crystal  space group  functional  result
BaInTaO₅  C2/c  DFT (r2SCAN)  V_zz(Ba) 18.1 ×10²¹ V/m²; Ba quadrupolar asymmetry parameter η_Q 0.40; size of the Ba NMR quadrupolar coupling C_Q 103 MHz; position of the highest-frequency peak in the barium NQR spectrum 53.1 MHz; V_zz(In) 3.92 ×10²¹ V/m²; In quadrupolar asymmetry parameter η_Q 0.51
ordered Ba₀.₇₅Ca₀.₂₅I₂  Cm  r²SCAN+rVV10  V_zz(Ca) 0.46 ×10²¹ V/m²; Ca quadrupolar asymmetry parameter η_Q 0.73; size of the Ca NMR quadrupolar coupling C_Q 0.453 MHz; position of the highest-frequency peak in the calcium NQR spectrum 0.092 MHz